DFT results

1. ordered Hf0.5Ti0.5Te2(110) surface (Imma), 5.5 Å film: r²SCAN surface energy σ 0.34 J/m²
2. Ca2PtO4 (calcium platinum oxide) (Pbam), (100) slab, 8.6 Å film: HSE surface energy σ 1.98 J/m²
3. Sc5GeSe5(100) surface (C2/m), 17.1 Å film: TM (remark: doubtful: it includes the strain energy of another functional's geometry) surface energy σ 1.42 J/m²
4. BaFeP (barium iron phosphide) (P4/nmm), (100) slab, 11.4 Å film: HSE (remark: doubtful: it includes the strain energy of another functional's geometry) surface energy σ 1.09 J/m²
5. La2PdGe2 (lanthanum palladium germanide) (C2/m), (010) slab, 6.6 Å film: rev-vdW-DF2 (remark: doubtful: it includes the strain energy of another functional's geometry) surface energy σ 1.33 J/m²
6. IrRhGe4 (iridium rhodium germanide) (I41/amd), (110) slab, 4.2 Å film: HSE (remark: doubtful: it includes the strain energy of another functional's geometry) surface energy σ 1.05 J/m²
7. Ti-V-Ir compound Ti5VIr6 (Immm), (001) slab, 6.1 Å film: vdW-DF-cx (remark: doubtful: it includes the strain energy of another functional's geometry) surface energy σ 3.17 J/m²
8. Ti3Pt3Ge2Si(100) surface (Imm2), 4.2 Å film: TM (remark: doubtful: it includes the strain energy of another functional's geometry) surface energy σ 2.18 J/m²
9. Au-Ag-In compound Au8Ag3In2 (Cmmm), (110) slab, 21.0 Å film: GGA-PBEsol surface energy σ 0.90 J/m²
10. Rh-Cu compound RhCu (I41/amd), (100) slab, 11.1 Å film: SevenNet-l3i5 (machine-learned potential) surface energy σ 1.63 J/m²
11. Ti-Au-Al compound TiAuAl (P63/mmc), (11-20) slab, 8.8 Å film: PET-OMAD-S (machine-learned potential) surface energy σ 1.66 J/m²
12. Pd-Al compound Pd2Al (Pnma), (001) slab, 3.9 Å film: r²SCAN surface energy σ 1.80 J/m²
13. Zn-Sn-Bi compound ZnSn2Bi (R3m), (11-20) slab, 4.4 Å film: r²SCAN surface energy σ 0.26 J/m²
14. TiMnO4 (P2/c), (001) surface, 7.3 Å film: SevenNet-0 (machine-learned potential) (remark: not the ground state) surface energy σ 0.85 J/m²
15. Y2Fe3Al (P63/mmc), (10-10) surface, 4.5 Å film: GGA-PBEsol surface energy σ 1.36 J/m²
16. L12 AuCu3(311) surface, 6.7 Å film: vdW-DF3-opt2 (remark: doubtful: it includes the strain energy of another functional's geometry) surface energy σ 1.69 J/m²
17. RbCrVCl6 (rubidium chromium vanadium chloride) (P312), (11-20) slab, 9.3 Å film: r²SCAN surface energy σ 0.33 J/m²
18. NiAl5 (P4/mmm), (110) surface, 3.9 Å film: MACE-MPA-0 (machine-learned potential) surface energy σ 1.12 J/m²
19. V-Rh-Pt compound V2RhPt3 (Pmm2), (110) slab, 8.7 Å film: HSE (remark: doubtful: it includes the strain energy of another functional's geometry) surface energy σ 2.28 J/m²
20. Sr-Ni compound Sr2Ni3 (Immm), (100) slab, 4.2 Å film: DFT-LDA (remark: doubtful: it includes the strain energy of another functional's geometry) surface energy σ 1.09 J/m²
21. ordered Cd0.25Zn0.75S0.5Se0.5(010) surface (Cm), 5.9 Å film: r2SCAN+D4 surface energy σ 0.58 J/m²
22. UOS(100) surface (P4/nmm), 3.7 Å film: r²SCAN surface energy σ 0.47 J/m²
23. Mo-Pt-Cu compound MoPt3Cu2 (P4/mmm), (110) slab, 11.7 Å film: HSE (remark: doubtful: it includes the strain energy of another functional's geometry) surface energy σ 2.22 J/m²
24. ZnBr2 (zinc bromide) (I-42d), (110) slab, 6.1 Å film: GGA-PBEsol surface energy σ 0.23 J/m²